{"compound": "HfTi2VS8", "space_group": "Pmmm", "system": "+2% biaxial strain in the (100) plane", "method": "HSE06 hybrid DFT", "maximum local spin moment [Bohr magnetons]": 1.523}
{"compound": "Mn", "space_group": "I4/mmm, tetragonal", "method": "r2SCAN meta-GGA", "near-Fermi-level density of states (DOS, window half-width ≈ 0.4 eV) [states/eV per atom]": 1.041, "maximum local spin moment [Bohr magnetons]": 2.699, "expt.": "Mn (γ): ordered moment = 2.4 μB (for Mn, antiferromagnetic)"}
{"compound": "LaVZn2", "space_group": "P4/mmm", "method": "r2SCAN meta-GGA", "remark": "not the ground state; doubtful", "near-Fermi-level density of states (DOS, window half-width ≈ 0.2 eV) [states/eV per atom]": 0.679}
{"compound": "AlCo₃", "space_group": "Pm3̄m, cubic", "method": "r2SCAN meta-GGA", "remark": "doubtful: it includes the strain energy of another functional's geometry", "ΔHf [eV per atom]": -0.20}
{"compound": "cubic LaAlO₃", "space_group": "Pm3̄m, cubic", "system": "+1.5% shear deformation between [110] and [001]", "method": "DFT (PBE)", "mean NN distance [angstrom]": 2.064, "shortest center-to-vertex distance in the O coordination polyhedron [angstrom]": 1.908, "distance from oxygen to the furthest atom in its first coordination sphere [angstrom]": 1.909}
{"compound": "InLiMoO₄", "space_group": "Cm, monoclinic", "method": "r2SCAN meta-GGA", "remark": "doubtful: it includes the strain energy of another functional's geometry", "ΔHf [eV per atom]": -1.92}
{"compound": "ordered In₀.₆₂₅Ga₀.₃₇₅Se", "space_group": "P3m1, trigonal", "system": "+2.4% shear deformation between [0001] and [11̄00]", "method": "HSE06@PBE", "calculated band gap Eg [eV]": 1.01}
{"compound": "WTiO₄", "space_group": "Pmn2₁, orthorhombic", "system": "+3.6% shear deformation between [010] and [001]", "method": "r2SCAN meta-GGA", "calculated band gap Eg [eV]": 0.00}
{"compound": "ordered Mg₀.₅Cd₀.₅Al₂O₄", "space_group": "F4̄3m, cubic", "system": "biaxially strained by -1.5% in the (001) plane", "method": "SevenNet-0 (machine-learned potential)", "atomic volume [Å³/atom]": 10.2}
{"compound": "SrAu5", "space_group": "P6/mmm", "system": "+1.5% uniaxial strain along [0001]", "method": "r2SCAN meta-GGA", "remark": "without LO-TO splitting", "ω_max(Γ) [cm-1]": 177}
{"compound": "K2ZrMoO6", "space_group": "P4/mmm", "system": "at 2 GPa", "method": "SCAN", "calculated band gap Eg [eV]": 0.00}
{"compound": "Pb₂SnTiO₆", "space_group": "P4mm, tetragonal", "system": "under uniaxial strain of -1% in the [100] direction", "method": "DFT (PBEsol)", "energy relative to the unstrained structure [meV atom⁻¹]": 0.955, "applied uniaxial stress (σ > 0 for tension) [GPa]": -2.156}
{"compound": "NbFe₃", "space_group": "Fm3̄m, cubic", "system": "using the NbW₃ cell parameters", "method": "SevenNet-l3i5 (machine-learned potential)", "remark": "without LO-TO splitting", "ω_max(Γ) [cm-1]": 51}
{"compound": "TaAs", "space_group": "I4₁md, tetragonal", "system": "biaxially strained by -0.75% in the (001) plane", "method": "DFT (PBEsol)", "calculated band gap Eg [eV]": 0.00}
{"compound": "MnCoNi2", "space_group": "Pmmm", "system": "+1.5% biaxial strain in the (010) plane", "method": "DFT (PBE)", "net magnetization [μB per atom]": 0.00}
{"compound": "LiAlNi₄Se₈", "space_group": "F4̄3m, cubic", "method": "r2SCAN meta-GGA", "calculated band gap Eg [eV]": 0.00}
{"compound": "ordered Zn₀.₅Hg₀.₅S", "space_group": "P4̄m2, tetragonal", "method": "DFT (PBE)", "mh* (harmonic average over directions) [mₑ]": 0.190}
{"compound": "CsGdHgSe₃", "space_group": "Cmcm, orthorhombic", "method": "PBE+U", "maximum local spin moment [Bohr magnetons]": 6.870}
{"compound": "PtNi₃Si₄", "space_group": "Pm, monoclinic", "method": "DFT (PBEsol)", "ΔHf [eV per atom]": -0.62}
{"compound": "MoH", "space_group": "P4₂/mmc, tetragonal", "method": "DFT-LDA", "near-Fermi-level density of states (DOS, window half-width ≈ 0.2 eV) [states/eV per atom]": 0.548, "Fermi velocity averaged over the Fermi surface [10⁵ m/s]": 4.967}
{"compound": "ZnP4", "space_group": "P21/c", "method": "DFT-LDA", "atomic volume [Å³/atom]": 17.5}
{"compound": "wurtzite InSb", "space_group": "P63mc", "method": "HSE06 hybrid DFT", "calculated band gap Eg [eV]": 0.00, "expt.": "InSb (ZnS type, F-43m): band gap = 0.17 eV (298 K)"}
{"compound": "Fe₇Ni", "space_group": "Im3̄m, cubic", "method": "RPBE", "net magnetization [μB per atom]": 2.33}
{"compound": "AlGaMgO4", "space_group": "R3m", "method": "SevenNet-l3i5+D3(BJ) (machine-learned potential)", "atomic volume [Å³/atom]": 10.4}
{"compound": "WZ GaAs", "system": "under uniaxial strain of +2.4% in the [0001] direction", "method": "MACE-MPA-0 (machine-learned potential)", "energy relative to the unstrained structure [meV atom⁻¹]": 5.110, "applied uniaxial stress (σ > 0 for tension) [GPa]": 2.819}
{"compound": "Co₃Ge₂S₂", "space_group": "R3̄m, rhombohedral", "system": "under uniaxial strain of +2.4% in the [0001] direction, other dimensions fixed", "method": "PET-OMat-S (machine-learned potential)", "energy relative to the unstrained structure [meV atom⁻¹]": 4.878, "applied uniaxial stress (σ > 0 for tension) [GPa]": 4.489}
{"compound": "W₂MoS₄Se₂", "space_group": "P3m1, trigonal", "system": "under uniaxial strain of -1% in the [0001] direction", "method": "PBE+D3(BJ)", "lattice parameter a [angstrom]": 3.199, "lattice constant c [angstrom]": 18.23, "density ρ [g/cm³]": 7.704, "mean NN distance [angstrom]": 2.434, "shortest center-to-vertex distance in the Se coordination polyhedron [angstrom]": 2.526, "distance from selenium to the furthest atom in its first coordination sphere [angstrom]": 2.528}
{"compound": "ordered Ba₀.₅Sr₀.₅TiO₃", "space_group": "P4/mmm, tetragonal", "system": "using the BaSrHf₂O₆ cell parameters", "method": "DFT (PBE)", "mean NN distance [angstrom]": 2.239, "average nearest-neighbor distance at the 6-coordinate Ti site [angstrom]": 2.083}
{"compound": "InB2AlN4", "space_group": "P-4m2", "method": "DFT (PBEsol)", "bulk modulus B [GPa]": 243}
{"compound": "Ba₂ZnS₃", "space_group": "P6̄, hexagonal", "method": "PBEsol+D3(BJ)", "remark": "doubtful: it includes the strain energy of another functional's geometry", "ΔHf [eV per atom]": -1.39}
{"compound": "Sr₅Zr₃Si₈", "space_group": "C2, monoclinic", "method": "DFT (PBE)", "atomic volume [Å³/atom]": 23.8}
{"compound": "Ba2TiSi2O8", "space_group": "P4bm", "system": "+1.5% biaxial strain in the (001) plane", "method": "rigid-ion Morse (force field)", "energy relative to the unstrained structure [meV atom⁻¹]": 4.737, "mean in-plane stress σ∥ (positive = tensile) [GPa]": 3.392}